[SevenNet-0 (machine-learned potential)] Ti2CO (space group P-6m2) (remark: without LO-TO splitting): top optical phonon = 519 cm⁻¹
[GFN1-xTB (tight binding)] AsGa₄P₂Sb (space group P4̄2m) (remark: without LO-TO splitting): top optical phonon = 287 cm⁻¹
[EAM (force field)] intermetallic TiTaAg₂ (space group P4/mmm) (remark: doubtful: it relaxed to a cell whose proportions differ from the given one's by over 8%; without LO-TO splitting): top optical phonon = 205 cm⁻¹
[GGA-PBEsol] CdPbSSe (space group R3m), on the lattice of MgPbSSe (remark: without LO-TO splitting): top optical phonon = 217 cm⁻¹